DFT results

At the r2SCAN shifted to the HSE06 gap level, Fr$_{2}$Pb$_{3}$O$_{6}$ (C2/m) shows a principal refractive index at 589 nm (axis nearly normal to the ab plane) of 2.27, a n$_{b}$(589 nm) of 3.28 and a refractive index for 589 nm light polarised at an angle of 4° to the a-axis of 3.49.

According to HSE06, RbKCuCl4 (P21/m) has a computed minimum direct band gap of 2.46 eV.

According to r2SCAN, Sr$_{2}$ZnSbO$_{6}$ (R-3) has a 4d-projected local density of states at the Fermi level per eV per strontium atom of 0.035, a 3d-projected local density of states at the Fermi level per eV per zinc atom of 0.30, a 5s-projected local density of states at the Fermi level per eV per antimony atom of 0.002, a 5p-projected local density of states at the Fermi level per eV per antimony atom of 0.012 and a 2p-projected local density of states at the Fermi level per eV per oxygen atom of 0.76.

According to r2SCAN, terlinguaite (Hg$_{2}$OCl) has an E$_{g}$ (r2SCAN, no SOC) of 2.08 eV.

According to r2SCAN, RbRa4O5 (C2/m) has an electric field gradient (EFG) V$_{zz}$ at rubidium nuclei of 2.26 ×10²¹ V/m², an EFG asymmetry parameter η at the Rb site of 0.09, an absolute value of eQV_zz/h at the rubidium nucleus of 7.29 MHz and a highest pure quadrupole resonance frequency of rubidium of 3.65 MHz.

According to r2SCAN, Ce$_{4}$Si$_{3}$S$_{12}$ (R3c) has a density of 3.97 g/cm³. Measurements on Ce4Si3S12 (R3c) find a density of 4.028 g/cm³ (trigonal, X-ray density).

At the r2SCAN level, Sr4BiPt4O11 (P-1) shows a convex hull distance ΔE$_{hull}$ of 2 meV per atom, a cohesive energy E$_{c}$ of 4.94 eV/atom, a density of 8.74 g/cm³ and a formation energy E$_{f}$ calculated with spin–orbit coupling (SOC) of -1.756 eV/atom.

According to r2SCAN+rVV10, C18H12Cl2N2O4 (P-1) has an absolute value of eQV_zz/h at the chlorine nucleus of 67.5 MHz and a highest pure quadrupole resonance frequency of chlorine of 33.8 MHz.

According to r2SCAN, NbNi$_{15}$Al$_{4}$ (P4/mmm) has a spontaneous magnetization of 0.14 T and a spin polarization at the Fermi level of -64 %.

According to r2SCAN, HfNiZn$_{11}$ (C2/m) has an interband part of Im ε(ω) at a photon energy of 3 eV of 23 and an interband part of Im ε(ω) at a photon energy of 5 eV of 7.4.

According to r2SCAN, Na$_{2}$CeMgS$_{4}$ (P2/m) has a minimum magnesium–sulfur bond distance d$_{min}$ of 2.66 Å, a minimum cerium–sulfur bond distance d$_{min}$ of 2.68 Å and a minimum sodium–sulfur bond distance d$_{min}$ of 2.87 Å.

At the r2SCAN level, Ca$_{3}$Ga$_{4}$Si$_{2}$ (C2/m) shows a worst-axis resistivity scaling figure of merit ρ$_{0}$ × λ of 45.2 ×10⁻¹⁶ Ω m².